Calculated properties

cubic diamond (C), Li at a substitutional site (LiC), net spin 2 μB at charge +1 and 3 μB at charge 0 by HISS (remark: the spin is unsure) -> ΔQ (+1/0) 0.38 amu^½ Å, largest atomic displacement between the +1 and 0 charge states 0.09 Å
Ta2Si (#140), free-standing (101) nanofilm (thickness 0.39 nm), 6 atomic layers, both faces Ta-terminated and cut 0.34 Å above the next Si layer by DFT (r2SCAN) -> DOS at EF 0.841 states/(eV atom)
gas-phase oxidative-addition pathway from Ru(CH2CHCH2)2 + N2H4 to Ru(CH2CHCH2)2(NH2)2 by ωB97X-D3(BJ) -> ΔS of reaction at 1 bar and 298 K -188.0 J/(mol K), ZPE correction to ΔH_rxn 7.6 kJ mol⁻¹
cubic GaP, H-Te pair (H_i–Te_P), charge +1, spin 1/2, about Cs symmetry, nucleus: H with 1 P at 1.50 Å, part of the defect, 4.13 Å from the atom with the most spin by PBEsol on HSE06 geometries (remark: this charge is never the stable one) -> A_iso(¹H) 327 MHz, axial component b of the ¹H hyperfine tensor (with A∥ = a + 2b) 1.42 MHz, Voronoi spin population of the atom 0.179 electrons
zinc-blende InP (#216), substitutional Os on the In site (OsIn), net spin 0 μB at charge +1 and 1 μB at charge 0 by HISS (remark: such barriers missed their lab check, and real ones can be far lower) -> Marcus electron-capture barrier, q = +1 0.21 eV, classical barrier for hole capture at charge state 0 (configuration-coordinate diagram) 1.15 eV, Marcus barrier for hole capture in charge state 0 0.99 eV
thermal ALD, film: Ti5Si3, starting surface: Ti5Si3(0001), mixed Si/Ti termination, pulse sequence: TiF4, SiH4, doses: 10 Pa for 2 s then 100 Pa for 10 s, with 5 s purges by a mean-field microkinetic model on RPBE//rev-vdW-DF2 (worse than guessing on published processes) (remark: this model missed its lab check; some by-products' volatility is assumed; self-limited growth, off the film's composition) -> net Si growth per cycle at 300 °C 1.2 atoms/nm², net Ti growth per cycle at 300 °C 0.58 atoms/nm²
Er-substituted SrTiO3 perovskite (2 Er replacing Ti, 1 O vacancy, 8-f.u. cell), lowest arrangement found, stress-free, space group P1, pseudocubic axes a ≤ b ≤ c, single domain at 0 K and fixed strain by DFT (LDA) (remark: the same calculation in r2SCAN+rVV10 missed its lab check; the cell is polar, so this may be a frozen ferroelectric's response; omits the quantum motion that keeps real SrTiO3 non-polar) -> min. principal dielectric constant (static) 25.6, middle eigenvalue of the static dielectric tensor 35.4, maximum principal static relative permittivity 48.5
zircon (ZrSiO4), substitutional Ga on the Si site (GaSi) by DD-RSH-CAM (remark: this method missed its lab check on levels) -> emission linewidth at 300 K for electron capture by the 0 charge state 0.77 eV
amorphous SiO2 with 4.1 OH per nm², reaction O-H* + O-B(OH)2* → (O)2B(OH)* + H2O (condensation; following O-H* + BCl3 → O-BCl2* + HCl and then O-BCl2* + H2O → O-BCl(OH)* + HCl and then O-BCl(OH)* + H2O → O-B(OH)2* + HCl; the grafted B is bonded to one O of the surface), 1.45 nm² cell by HSE06-D3(BJ)//r²SCAN+rVV10 (remark: not checked against measurements; one patch of a glass that a learned potential made) -> barrier height 0.73 eV, activation energy of the reverse reaction starting from the adsorbed products 0.91 eV
TaN (#189), Ti in an interstitial position (Ti_i) by DFT (r2SCAN) -> q_Bader(Ti) 1.09 e, local magnetic moment on Ti 0 Bohr magnetons, V_rel 14.7 Å3, shortest Ti-N interatomic distance 2.22 Å, shortest Ti-Ta interatomic distance 2.33 Å
heavily doped InAs (F-43m) with 3.12% substitution of In by Al ([Al] = 5.6×10²⁰ cm⁻³), periodic array of neutral dopants, at the undoped r2SCAN+rVV10 lattice by DFT (r2SCAN) (remark: not checked against measurements) -> mean Δa/a0 (free cell) -0.231 %, ratio of linear lattice strain to dopant concentration, ε/N -4.16 Å3, calculated lattice-strain contribution to the doping-induced band gap change 0.038 eV
anatase (TiO2), substitutional vanadium on the Ti site, charge 0, spin 1/2, about Cs symmetry, nucleus: Ti with 6 O at 1.90 to 1.99 Å, 3.77 Å from the atom with the most spin, mean of 2 alike by r²SCAN on HSE06 geometries (remark: hardly checked against measurements for such a metal; in a test radical the isotropic part was over 25% off the all-electron value) -> ⁴⁷Ti Fermi contact term a_iso -0.63 MHz, axial component of the ⁴⁷Ti hyperfine tensor, (A∥ − a_iso)/2 -0.30 MHz
pristine (010) facet of β-phase Ga2O3, etch step Cl2(g) → Cl (on 1 O) + Cl (on 2 Ga), with the surface's O-Ga formed (Cl2 breaking its Cl-Cl bond), 1.37 nm² cell by r²SCAN+rVV10 (remark: not checked against measurements; the surface is metastable, as it has a lower form) -> reaction barrier measured from the adsorbed initial state 0.07 eV, ETS (relative to separated reactants) -0.83 eV, reverse barrier 0.91 eV
ordered Mg0.125Zn0.875Se (#216), substitutional C on the Mg site (CMg), an ordered alloy by DD-RSH-CAM -> (2+/+) double donor level above the valence band 1.29 eV, (2+/+) double donor level below the conduction band 1.91 eV, (+/0) donor level above the valence band 1.99 eV, (+/0) donor level below the conduction band 1.21 eV
Pbca-phase Hf0.5Zr0.5O2:Si (Si on 3.12% of cation sites) containing uncompensated vacancies on 3.12% of O sites, stress-free, one quasi-random Zr16Hf15SiO62 cell by DFT (LDA) (remark: not checked against measurements; an electronic state is unsure) -> shortest lattice parameter of the pseudocubic cell 4.962 Å, intermediate pseudo-cubic cell parameter 4.983 Å, length of the longest pseudocubic cell edge 5.198 Å
Ta (#229), substitutional Os on the Ta site at the 1/2⟨111⟩ screw dislocation, Burgers vector 1/2⟨111⟩, line along ⟨111⟩, one defect per 8.5 Å of line by DFT (PBEsol) -> shortest interatomic distance to Os at the core 2.72 Å, Löwdin charge on Os at the dislocation core 0.25 e, core-centre distance of the minimum-energy site 5.8 Å, ΔV/V (Voronoi) of its most favorable site in the clean core -0.3 %
pristine surface of amorphous HfO2, surface Hf atom (bonded to 5 O, and to O of the adsorbate; 2.0 Å below the adsorbate-free surface's top heavy atom) beside intact adsorbed EtOH, coverage 0.84 per nm² by HSE06 ΔSCF on r²SCAN+rVV10 geometries (remark: its lab check passed, but had no case like this; one small patch, and a learned potential made the glass; at best metastable, as a reacted form is lower; less sure for a transition metal in a compound) -> Hf 4f7/2 chemical shift referenced to the substrate's own Hf 4f7/2 line 0.12 eV
β-Si3N4(0001) termination carrying 6.0 NH2 + 6.0 NH per nm², Ta atom (in a molecule with no bond to the surface; bonded to 5 N) of intact adsorbed Ta(NMe2)5, coverage 0.67 per nm² by HSE06 ΔSCF on r²SCAN+rVV10 geometries (remark: not checked against measurements; less sure for a transition metal in a compound) -> chemical shift of the Ta 4f7/2 binding energy relative to Ta bonded to 5 N in gaseous Ta(NMe2)5 -0.75 eV
Si (#227), substitutional Cd on the Si site at the 90° Shockley partial dislocation, Burgers vector 1/6⟨112⟩, line along ⟨110⟩, glide plane (111), core structure: glide set, with the double-period reconstruction, one defect per 15.4 Å of line by DFT (r2SCAN) -> nearest-neighbour distance of Cd in the bulk, charge state -1 2.48 Å, net charge on the cadmium atom from Löwdin population analysis, for the bulk defect with total charge -1 1.28 e, Hirshfeld magnetic moment of Cd in the bulk in charge state -1 0.14 Bohr magnetons
baddeleyite (ZrO2), substitutional Cd on the Zr site (CdZr), net spin 1 μB at charge -1 and 0 μB at charge -2 by DD-r²SCAN (remark: one charge is never the lowest (negative U); such values missed their lab check) -> E_rel (q = -1, from the q = -2 geometry) 1.05 eV, Huang–Rhys factor in charge state -1, starting from the geometry of charge state -2 26, effective phonon energy at charge -1, -1/-2 configuration coordinate 34 meV, E_rel (q = -2, from the q = -1 geometry) 1.35 eV, Huang–Rhys factor in charge state -2, starting from the geometry of charge state -1 33, effective phonon energy at charge -2, -1/-2 configuration coordinate 37 meV
near-interface C_O with added F in a-SiO2/a-InGaZnO4 (model 2), 6.6 Å into the amorphous InGaZnO4 from interface 1 by HISS (remark: one site in one model; the glass itself may hold the carrier; includes a wider rearrangement of the stack; an unsure charge correction; the same calculation in HSE06 missed its lab check) -> (+5/+3) charge transition level above the a-InGaZnO4 VBM 2.98 eV
the reaction Ir(MeCp)(cod)* → Ir(cyclo[C(CH2)CHCHCHCH])(cod)* + H* on Ir(111) precovered with 5.6 NH per nm², 1.61 nm² cell, cod: 1,5-cyclooctadiene by RPBE//rev-vdW-DF2 (remark: the layer has a lower arrangement that the search missed; the barrier may be too high, as the path starts above the reactants' lowest state; the search may have missed a lower arrangement of the layer; it binds differently on the clean surface) -> difference in gas-referenced transition-state energy between the covered and clean surfaces (covered − clean) 0.71 eV
bare Pt(111), ordered monolayer of the phosphonic acid C12H24F3O3P (R-PO(OH)2 → RPO3H* + ½ H2, R = 12,12,12-trifluorododecyl), 4.28 molecules per nm², 2 per cell by BEEF-vdW on rev-vdW-DF2 geometries (remark: not checked against measurements) -> ΔE_rxn per molecule (vs uncoated surface + gas, negative if favourable) -1.21 eV, Φ_bare 5.92 eV
reaction AlCpI2* → AlI2* + (Cp)* on Al/Cu-terminated η2-CuAl(001) (axes b < c < a) by RPBE//rev-vdW-DF2 -> ETS − E(gas-phase reactant) 0.00 eV